Within PBEsol, a neutral O interstitial in AgF3 (Im-3) (32-atom cell, F-rich) is found to have a formation energy of 1.36 eV.